an individual Co atom on the (111) surface of Al was studied in RPBE (remark: the same calculation in r2SCAN+rVV10 missed its lab check on barriers; the adatom is metastable, as it's lower once it enters or rearranges the surface; functionals disagree on its spin), where its surface exchange barrier equals 0.131 eV.
a lone Cu adatom on an Zr-doped Cu(100) surface (1/4 of top-layer sites substituted) was studied in DFT-PBEsol (remark: not checked against measurements; the adatom is metastable, as it's lower once it enters or rearranges the surface; the adatom is partly embedded, or the surface buckles under it; the added element's arrangement is assumed), where its surface exchange barrier equals 0.285 eV.